Computed values

TM predicts that NiAsTe (Pmn21) (constrained to the NiAsSe lattice) has a density of states within about 0.2 eV of the Fermi level of 0.467 states/eV per atom.
DFT (PBEsol) gives ordered Hf0.5Ti0.5As0.5P0.5 (P-6m2) a density of states within about 0.2 eV of the Fermi level of 0.295 states/eV per atom, a shear modulus (Hill average) of 87.88 GPa, a Young's modulus (Hill average) of 218.7 GPa, an elastic constant C11 of 219.8 GPa, an elastic constant C12 of 92.21 GPa and an elastic constant C13 of 104.5 GPa.
r2SCAN+rVV10 gives WZnAl2 (I-4m2) ((001) plane strained biaxially by -1%) a density of states within about 0.2 eV of the Fermi level of 0.123 states/eV per atom, an energy relative to the unstrained cell of 3.564 meV/atom and a mean in-plane stress, positive in tension of -4.045 GPa.
DFT (PBEsol) predicts that MnTiNbAu (P4mm) has a density of states within about 0.2 eV of the Fermi level of 0.806 states/eV per atom, a mean Fermi velocity of 2.988 10⁵ m/s, a spin polarisation near the Fermi level of -25.61 %, a shear modulus (Hill average) of 63.19 GPa, a Young's modulus (Hill average) of 167.1 GPa and an elastic constant C11 of 211.4 GPa.